Computed values

Compound & Space group & Case & Theory & Remark & Result \\
\hline
GaAl4P4As & R3m & +1.2% [0001]/[11-20] shear strain & HSE06 & doubtful & electron effective mass 0.32 m₀ \\
C9H3Br2NO2S & C2/c & - & LDA & - & electron effective mass 5.99 m₀ \\
C8H24Cl2CuN4O8 & P-1 & - & r2SCAN+D3(BJ) & - & magnetic moment 0.02 Bohr magnetons per atom \\
NbVRu3Ge2 & R3m & - & r2SCAN & - & formation energy -0.47 eV atom⁻¹ \\
InAl7As7P & Cm & biaxially strained by -1.5% in the (100) plane & PBEsol & - & theoretical minimum direct energy gap 1.229 eV \\
Ru4CoNi3 & Imm2 & under 20 GPa & PBEsol & - & maximum distance from Ru to its first-shell neighbors 2.563 Å; change in cell volume -5.883 % \\
In3Al2P4Sb & R3m & - & SevenNet-l3i5 (machine-learned potential) & - & lowest zone-center optical phonon frequency (negative if imaginary) 45.01 cm^-1 \\
In3Al2P2Sb3 & R3m & - & PET-OMat-S (machine-learned potential) & - & elastic stiffness coefficient c44 23.23 GPa; Hill-averaged Poisson ratio 0.276; empirically estimated Vickers hardness 3.838 GPa; longitudinal sound velocity vl (polycrystalline) 4.226 km/s; polycrystalline transverse sound velocity 2.350 km/s; θD from elastic constants 251.3 K \\